Tin impurity atoms dissolved in TiSi (titanium monosilicide) (Pnma) (rich limits from the elemental reference phases or the onset of spontaneous vacancy formation, neglecting secondary compound phases) was studied in optB86b-vdW on r2SCAN geometries (remark: not checked against measurements), where its equilibrium E_a for interstitial diffusion from the ground-state site, Ti-rich equals 7.36 eV and its equilibrium E_a for interstitial diffusion from the ground-state site, Si-rich equals 5.82 eV.
Within PBEsol, the band of the skeletal bend at N bonded to two C and Si (mixed with the motion of the slab's own bonds; one mode per cell) at the reacting site after the step HfCp(NMe2)3 → Hf(C5H5)(NMe2)2* + NMe2* on pristine Si(100) in the p(2×2) asymmetric-dimer structure (1.2 nm² surface cell) (remark: not checked against measurements; the product may have lower forms; rough, from few k-points) is found to have an integrated IR absorption intensity per cell, summed over both in-plane polarisations of 8.8 km/mol.